Calculated properties

Task: estimate the DFT (r2SCAN) result for ZrAs4O12 (space group Pbcn, #60).
Answer: formation energy -1.63 eV/atom